Calculated properties

Q: What does RPBE//rev-vdW-DF2 give for the reaction chd* → cyclo[CH2CHCHCHCHCH]* + H* on Mo(110) precovered with 10.7 F per nm² (1.12 nm² cell, chd: 1,3-cyclohexadiene) (remark: the layer has a lower arrangement that the search missed; the layer rearranges into a higher form than its reference, and a lower one may exist)?
A: The difference in gas-referenced transition-state energy between the covered and clean surfaces (covered − clean) is 0.79 eV.

Q: What does r2SCAN give for interstitial Pd (Pd(i)) in vanadium(III) nitride (VN) (P-6m2, No. 187) (remark: not checked against measurements; it pushes an atom of V off its site)?
A: The E_sol(Pd) vs. bulk Pd is 13.30 eV.

Q: What does binary-encounter-Bethe (BEB) theory on G0W0 levels//ωB97X-D3(BJ) give for gaseous CBr2 (name: dibromomethylene) (remark: this method missed its lab check)?
A: The peak electron-impact TICS is 10.4 Å².

Task: estimate the r2SCAN result for an O vacancy near the SiO2/strained-Si0.5Ge0.5(001) interface, strain set by Si (0.1 Å into the amorphous SiO2 from interface 1, total charge +1, reaction: among the atoms of Si-H-Si, a step that breaks Si-H and forms Si-Si and O-H) (remark: one path at one site in one model; not checked against measurements).
Answer: reaction energy 0.86 eV

Task: estimate the PBEsol + Kubo-Greenwood result for randomly placed Sb atoms on Cu sites in Cu (Fm-3m) (12.0 per 100 lattice sites, atoms at rest, averaged over directions) (remark: the lattice partly rebuilt itself on relaxing; a cell changed shape, which a film might not allow).
Answer: electrical resistivity in the T → 0 limit 43.1 uOhm cm and residual electrical resistivity normalized by defect concentration 3.6 μΩ cm per % of sites

Q: What does r2SCAN+rVV10 give for the reaction Si-O + NH3 → Si-NH2 + H-O of one molecule with one Si-O bond in amorphous SiOₓ with x = 1.5 (modelled as Si44O66) (at one 1.63 Å bond picked as typical, with the attacked Si bonded to 4 O, and the leaving O to 2 Si at an angle of 156° to the bond, with the molecule beside it, before it reacts) (remark: the glass is a bond-switching model)?
A: The leaving-group distance d(Si–O_lg) at the attacked Si is 1.63 angstrom, the interatomic distance from the attacked Si center to the N of the reacting molecule is 3.28 angstrom, the internuclear distance r from the transferred H to the N of the attacking molecule is 1.02 angstrom and the internuclear distance r from the migrating H to the leaving-group O is 2.55 angstrom.

Q: What does r2SCAN on HSE06 geometries give for substitutional Sn on the Y site (Sn(Y)) in cubic yttrium sesquioxide (charge -2, spin 1/2, on the Y site with 6 O at a mean 2.28 Å, about C3 symmetry, nucleus: O with 4 Y at 2.26 to 2.32 Å, 4.64 Å from the atom with the most spin, mean of 3 alike) (remark: this charge is never the stable one; in a test radical the isotropic part was over 25% off the all-electron value)?
A: The ¹⁷O Fermi contact term is -1.01 MHz and the electron–nuclear dipolar coupling constant T for ¹⁷O (A∥ = A_iso + 2T) is -0.23 MHz.

Q: What does HSE06 on r2SCAN geometries give for an In atom (bonded to 5 O; to 6 O without the defect; 3.92 Å from the defect) at interstitial H (charge -1; as a hydroxyl; nearest metals In at 2.4 Å, In at 2.6 Å, In at 2.8 Å, In at 2.8 Å and In at 3.5 Å) in amorphous oxide of In and Ga in the atomic ratio 3:1 (remark: such values missed their lab check, which had only other elements; a learned potential made the glass; it may ionize in a larger cell; metals trap two of the electrons, and in HSE06 such forms are almost never as stable as charge +1; includes a lasting rearrangement of the glass)?
A: The nuclear quadrupole interaction constant C_Q(¹¹⁵In) is -281 MHz.

Q: What does ωB97M-V/SMD//B3LYP-D4 give for INT1 on the aqueous pathway for F⁻ scission of the Si–Si bond of the silicon model cluster Si(SiH3)F2–SiH3 (6 further explicit waters, etchant at 1 mol/L, associative path; at this point: adduct)?
A: The bond order (Wiberg) of the Si–Si linkage to the departing fragment is 0.81, the IAO atomic charge at the Si centre is 1.31 e, the IAO partial charge of the leaving silicon atom is 0.20 e and the Si–O Wiberg index for the newly created bond is 0.36.

Q: What does rev-vdW-DF2 give for the band of the bend of OH bonded to Hf and Si (one mode per cell) at the reacting site before the step O-HfCl2(OH)* + H2O → O-HfCl(OH)2* + HCl (earlier: HfCl4 binds at O-H and loses Cl as HCl, then H2O replaces the grafted group's Cl with OH, releasing HCl) on α-cristobalite SiO2(101) with a single-silanol density of 4.9 nm⁻² (cell covering 1.6 square nanometres) (remark: not checked against measurements)?
A: The IIR per cell (E ⊥ surface) is 210 km/mol.

Q: What does PBEsol at r2SCAN's lattice give for the complex formed by antisite C on the Si sublattice and substitutional Mg on the Si site (C(Si)–Mg(Si)) in 4H-carborundum (4H polytype, charge -2, C1 symmetry, local vibrational mode: the 3rd highest of 4, mostly of atoms other than the defect's C, in a phonon gap) (remark: its lab check passed, but had no case like this)?
A: The harm. freq. is 653 cm-1.

Q: What does rev-vdW-DF2 give for HfH(NH2)* → Hf(NH2)* + H* on Hf/N-terminated HfN(100) (remark: this method puts whole depositions too far uphill)?
A: The surface reaction energy ΔE, each adsorbate in its own cell is 0.99 eV.

Task: estimate the transition-state theory with Eckart tunneling on r2SCAN-D4//ωB97X-D3(BJ) result for the protolytic ligand substitution of MoF5(g) with (CH3)3CNH2(g) that produces Mo((CH3)3CNH)F4(g) and releases HF(g) (remark: the same calculation in ωB97M-V missed its lab check on rates; overstated, as the saddle lies below the reactants).
Answer: log10 of the bimolecular rate constant in cm³/(molecule·s) at 100 °C (high-pressure limit) -13.3, log10 of the bimolecular rate constant in cm³/(molecule·s) at 200 °C (high-pressure limit) -13.8, log10 of the bimolecular rate constant in cm³/(molecule·s) at 300 °C (high-pressure limit) -14.1 and log10 of the bimolecular rate constant in cm³/(molecule·s) at 400 °C (high-pressure limit) -14.3

Task: estimate the r2SCAN result for an In atom (neighbours O at 2.12, 2.13, 2.18 and 2.32 Å; nearest metal Ga at 2.97 Å; 1.69 Å from the defect) with the most spin in its sphere at an O vacancy with one H 3.1 Å away (charge 0; as H on metal; the missing O was bonded to 1 In, 1 Ga and 1 Zn; the metals nearest to the vacant site are In at 1.7 Å, Zn at 2.2 Å, Zn at 3.2 Å, In at 3.4 Å and Ga at 3.4 Å) in low-density a-InGaZnO4 (ρ = 4.75 g/cm³) (remark: a learned potential made the glass; this form is never the stable one in HSE06).
Answer: s-channel spin population in the atom's projector augmented-wave sphere 0.176 electrons, p-projected spin density integrated over the atomic PAW sphere 0.097 electrons and spin-up minus spin-down d occupation in the atom's PAW sphere -0.001 electrons

Q: What does HSE06 ΔSCF on r2SCAN+rVV10 geometries give for a surface Al atom (bonded to 3 O, and to N of the adsorbate; 2.2 Å below the adsorbate-free surface's top heavy atom) beside the adsorbed product of the step O-H* + SiH(NMe2)3 → O-SiH(NMe2)2* + HNMe2 on chlorinated α-Al2O3(0001) surface holding 5.1 bridging OH and 5.1 terminal Cl per nm² (adsorption density 0.73 nm⁻²) (remark: its lab check passed, but had no case like this; its calibration, in a metal, may not carry over; the product may have lower forms)?
A: The Al 2p3/2 BE (vs. E_vac of the adsorbate-free surface, one-point calibration to experiment) is 81.27 eV.

Q: What does r2SCAN give for an O atom (bonded to 1 In and 2 Ga; 2.90 Å from the defect) at an O vacancy with one H 3.7 Å away (charge -1; as H on metal; the missing O was bonded to 1 In and 2 Ga; the metals nearest to the vacant site are In at 1.5 Å, In at 2.0 Å, In at 2.4 Å, In at 3.3 Å and Ga at 3.3 Å) in amorphous In-Ga oxide (In:Ga = 1:1) (remark: such values missed their lab check; a learned potential made the glass; it may ionize in a larger cell; metals trap two of the electrons, and in HSE06 such forms are almost never as stable as charge +1)?
A: The ¹⁷O quadrupolar coupling constant C_Q is 5.53 MHz and the quadrupolar asymmetry is 0.54.

Task: estimate the RPBE//rev-vdW-DF2 result for the reaction 5 Mo((CH3)3CN)2(N(CH3)2)2(g) + 3 SiH4(g) → Mo5Si3(s) + 10 CH3C(CH2)CH3(g) + 20 HCN(g) + 31 H2(g) (remark: this method missed its lab check, putting depositions too far uphill).
Answer: ΔE_elec of reaction 32.76 eV, reaction free energy ΔG(T = 200 °C, pi = 1 bar for each gas) -10.38 eV, reaction free energy ΔG(T = 300 °C, pi = 1 bar for each gas) -17.81 eV and reaction free energy ΔG(T = 400 °C, pi = 1 bar for each gas) -25.29 eV

Task: estimate the r2SCAN+rVV10 result for the band of the antisymmetric deformation of CH3 bonded to N (the higher in wavenumber of 2 such; 2 modes per cell) at the reacting site after the step SiMe3(NMe2) → SiMe3* + NMe2* on bare GaN(10-10) (cell covering 1.0 square nanometres) (remark: not checked against measurements; the product may have lower forms).
Answer: IIR per cell (E ⊥ surface) 0.9 km/mol

Task: estimate the result of a mean-field microkinetic model on r2SCAN+rVV10//rev-vdW-DF2 (worse than guessing on published processes) for thermal ALD of TiSi2 on Si-terminated C49-TiSi2(021) (axes a < c < b) from Ti(CH3)2Cp2, then SiH2Cl2 (doses: 10 Pa for 2 s then 100 Pa for 10 s, with 5 s purges) (remark: this model missed its lab check; the model has no sink for the precursor's carbon, so any that stays limits growth; some by-products' volatility is assumed; no growth of TiSi2, with solid SiC favoured; that may be false, as this functional puts deposition too far uphill).
Answer: net growth per cycle (GPC) of Si at 400 °C 0.00 atoms/nm² and net growth per cycle (GPC) of Ti at 400 °C 0.00 atoms/nm²

Task: estimate the PBEsol + harmonic transition-state theory on rescaled r2SCAN geometries and vibrations result for an added nitrogen atom in amorphous Al60Ti40 (averaged over structural models, excluding tunneling) (remark: not checked against measurements; for H in metallic glasses such barriers are mostly above the measured ones; a learned potential made the glass; may be off by several orders of magnitude).
Answer: log₁₀ D (D in m²/s) at 25 °C -40.5, log₁₀ D (D in m²/s) at 100 °C -33.7 and log₁₀ D (D in m²/s) at 400 °C -21.7

Q: What does DD-r2SCAN give for substitutional S on the O site (S(O)) in cassiterite (tin(IV) oxide) (M_tot = 0 μ_B at q = +6, M_tot = 1 μ_B at q = +5, metastable state at q = +5) (remark: it has rearranged away from the named sites; one charge is never the lowest (negative U); the same atoms are lower as another defect; an unsure charge correction; one vibration describes it poorly; such values missed their lab check)?
A: The mean number of phonons emitted (Huang–Rhys factor) on relaxing in charge state +6 from the charge +5 geometry is 48, the accepting-mode phonon energy ħΩ for charge state +6, along the +6/+5 configuration coordinate is 60 meV and the accepting-mode phonon energy ħΩ for charge state +5, along the +6/+5 configuration coordinate is 25 meV.

Task: estimate the RPBE on rescaled rev-vdW-DF2 geometries result for migration of atomic nitrogen out toward the stepped (10-15) face of ruthenium (most weakly bound atom of a 9.9 atoms/nm² N adlayer (10 per cell), the rest remaining adsorbed, from its most stable site at a depth of 2.15–4.3 Å to its most stable subsurface site within 2.15 Å of the surface) (remark: not checked against measurements).
Answer: effective barrier for the overall process, ZPE not included 0.91 eV

Task: estimate the r2SCAN+rVV10 result for the reaction B-N-H* + AlCl3 → B-N-AlCl2* + HCl (next cycle's ligand exchange; following N-H* + BCl3 → N-BCl2* + HCl and then N-BCl2* + NH3 → N-BCl(NH2)* + HCl and then N-BCl(NH2)* + NH3 → N-B(NH2)2* + HCl; the grafted B is bonded to one NH of the surface) on β-Si3N4(0001) with 6.0 NH2 and 6.0 NH per nm² (1.50 nm² cell).
Answer: ΔE_ZPE for the forward barrier from the adsorbed state -0.15 eV, ΔZPE‡ relative to the separated reactants -0.07 eV, ΔE_ZPE for reactant adsorption before reaction 0.07 eV and reaction zero-point energy change ΔZPE (infinitely separated reactants to infinitely separated products) -0.11 eV

Q: What does rev-vdW-DF2 give for the reaction NiCp(NO)* + H* → Ni(NO)* + CpH* on Al-terminated NiAl(100) (remark: this method puts whole depositions too far uphill; an adsorbate's ring lies on the surface, and has nearly left its metal)?
A: The surface reaction energy ΔE, each adsorbate in its own cell is -0.24 eV.